First-principles data

* a-Al₂O₃ on a-InGaZn₄O₇, Al atom (bonded to 4 O at 1.70 to 1.94 Å; 3.1 Å from the defect's centre; 0.3 Å into the amorphous InGaZn4O7 from the interface) at an O vacancy (charge +2; 1.0 Å into the amorphous InGaZn4O7 from the interface) in a stack: HSE06 (remark: one small model of the interface; includes a wider rearrangement of the stack) intrinsic-atomic-orbital (IAO) charge of Al (ground state) 1.32 e